Calculated properties

Q: What does r²SCAN give for Sr3CuGe2 [Pnma, No. 62]?
A: The plasma frequency is 1.84 eV, the square root of the mean-square Fermi velocity is 2.47 ×10⁵ m/s, the ρλ is 41.3 ×10⁻¹⁶ Ω m², the minimum unscreened plasma frequency is 0.63 eV, the highest plasma frequency ω_p in any direction is 3.03 eV and the ρ_0λ along the best axis is 16.3 ×10⁻¹⁶ Ω m².

Task: estimate the r²SCAN result for Sc6GeSb2Te3 [C2/m].
Answer: plasma frequency 3.32 eV, square root of the mean-square Fermi velocity 5.12 ×10⁵ m/s, ρλ 23.6 ×10⁻¹⁶ Ω m², minimum unscreened plasma frequency 3.03 eV, highest plasma frequency ω_p in any direction 3.58 eV and ρ_0λ along the best axis 21.4 ×10⁻¹⁶ Ω m²

Q: What does r²SCAN give for YHfZr2P4 [P2/m, No. 10]?
A: The plasma frequency is 5.01 eV, the square root of the mean-square Fermi velocity is 6.82 ×10⁵ m/s, the ρλ is 14.2 ×10⁻¹⁶ Ω m², the minimum unscreened plasma frequency is 4.85 eV, the highest plasma frequency ω_p in any direction is 5.12 eV and the ρ_0λ along the best axis is 13.7 ×10⁻¹⁶ Ω m².

Task: estimate the r²SCAN result for V3CrB4 [Pmm2, No. 25].
Answer: plasma frequency 4.10 eV, square root of the mean-square Fermi velocity 3.83 ×10⁵ m/s, ρλ 12.1 ×10⁻¹⁶ Ω m², minimum unscreened plasma frequency 3.44 eV, highest plasma frequency ω_p in any direction 5.01 eV and ρ_0λ along the best axis 8.65 ×10⁻¹⁶ Ω m²

Task: estimate the r²SCAN result for Cu2AgAu6 [C2/m, No. 12].
Answer: plasma frequency 7.73 eV, square root of the mean-square Fermi velocity 11.7 ×10⁵ m/s, ρλ 9.95 ×10⁻¹⁶ Ω m², minimum unscreened plasma frequency 7.08 eV, highest plasma frequency ω_p in any direction 8.12 eV and ρ_0λ along the best axis 9.16 ×10⁻¹⁶ Ω m²

Q: What does r²SCAN give for Ca2Ru2Si2C [C2/m, No. 12]?
A: The plasma frequency is 3.57 eV, the square root of the mean-square Fermi velocity is 4.79 ×10⁵ m/s, the ρλ is 20.2 ×10⁻¹⁶ Ω m², the minimum unscreened plasma frequency is 2.02 eV, the highest plasma frequency ω_p in any direction is 4.30 eV and the ρ_0λ along the best axis is 13.9 ×10⁻¹⁶ Ω m².

Task: estimate the r²SCAN result for Gd3Cu4Sn4 [Immm, No. 71].
Answer: plasma frequency 2.98 eV, square root of the mean-square Fermi velocity 5.90 ×10⁵ m/s, ρλ 34.5 ×10⁻¹⁶ Ω m², minimum unscreened plasma frequency 2.43 eV, highest plasma frequency ω_p in any direction 3.54 eV and ρ_0λ along the best axis 25.5 ×10⁻¹⁶ Ω m²

Q: What does r²SCAN give for YPd4Ga8 [I4/mmm, No. 139]?
A: The plasma frequency is 4.65 eV, the square root of the mean-square Fermi velocity is 7.14 ×10⁵ m/s, the ρλ is 17.3 ×10⁻¹⁶ Ω m², the minimum unscreened plasma frequency is 4.14 eV, the highest plasma frequency ω_p in any direction is 4.89 eV and the ρ_0λ along the best axis is 16.0 ×10⁻¹⁶ Ω m².

Q: What does r²SCAN give for Y2Zn2Sn [Cmmm]?
A: The plasma frequency is 4.18 eV, the square root of the mean-square Fermi velocity is 4.77 ×10⁵ m/s, the ρλ is 14.6 ×10⁻¹⁶ Ω m², the minimum unscreened plasma frequency is 3.23 eV, the highest plasma frequency ω_p in any direction is 5.29 eV and the ρ_0λ along the best axis is 9.30 ×10⁻¹⁶ Ω m².

Task: estimate the r²SCAN result for Y2Rh3Pt [R-3m, No. 166].
Answer: plasma frequency 3.63 eV, square root of the mean-square Fermi velocity 3.72 ×10⁵ m/s, ρλ 15.0 ×10⁻¹⁶ Ω m², minimum unscreened plasma frequency 3.58 eV, highest plasma frequency ω_p in any direction 3.73 eV and ρ_0λ along the best axis 14.1 ×10⁻¹⁶ Ω m²

Task: estimate the r²SCAN result for D022 HfGa3 [I4/mmm, No. 139].
Answer: plasma frequency 5.52 eV, square root of the mean-square Fermi velocity 9.05 ×10⁵ m/s, ρλ 15.1 ×10⁻¹⁶ Ω m², minimum unscreened plasma frequency 5.12 eV, highest plasma frequency ω_p in any direction 5.71 eV and ρ_0λ along the best axis 14.6 ×10⁻¹⁶ Ω m²

Q: What does r²SCAN give for Ca2Ni2Sn3 [C2/m]?
A: The plasma frequency is 4.11 eV, the square root of the mean-square Fermi velocity is 5.48 ×10⁵ m/s, the ρλ is 16.9 ×10⁻¹⁶ Ω m², the minimum unscreened plasma frequency is 3.74 eV, the highest plasma frequency ω_p in any direction is 4.57 eV and the ρ_0λ along the best axis is 13.5 ×10⁻¹⁶ Ω m².

Task: estimate the r²SCAN+rVV10 result for La4SbAs2Se [P2/m, No. 10].
Answer: plasma frequency 3.23 eV, square root of the mean-square Fermi velocity 6.64 ×10⁵ m/s, ρλ 31.5 ×10⁻¹⁶ Ω m², minimum unscreened plasma frequency 3.19 eV, highest plasma frequency ω_p in any direction 3.25 eV and ρ_0λ along the best axis 31.2 ×10⁻¹⁶ Ω m²

Task: estimate the r²SCAN result for La2CrRh3As4 [P-4m2, No. 115].
Answer: plasma frequency 3.19 eV, square root of the mean-square Fermi velocity 4.20 ×10⁵ m/s, ρλ 22.4 ×10⁻¹⁶ Ω m², minimum unscreened plasma frequency 1.78 eV, highest plasma frequency ω_p in any direction 3.70 eV and ρ_0λ along the best axis 17.2 ×10⁻¹⁶ Ω m²

Q: What does r²SCAN give for Ba7Au4Zn [Cm]?
A: The plasma frequency is 1.86 eV, the square root of the mean-square Fermi velocity is 2.92 ×10⁵ m/s, the ρλ is 44.1 ×10⁻¹⁶ Ω m², the minimum unscreened plasma frequency is 1.74 eV, the highest plasma frequency ω_p in any direction is 2.03 eV and the ρ_0λ along the best axis is 36.3 ×10⁻¹⁶ Ω m².

Q: What does r²SCAN+rVV10 give for V2Te3Se [C2/m, No. 12]?
A: The plasma frequency is 2.41 eV, the square root of the mean-square Fermi velocity is 3.41 ×10⁵ m/s, the ρλ is 34.8 ×10⁻¹⁶ Ω m², the minimum unscreened plasma frequency is 1.83 eV, the highest plasma frequency ω_p in any direction is 3.17 eV and the ρ_0λ along the best axis is 22.3 ×10⁻¹⁶ Ω m².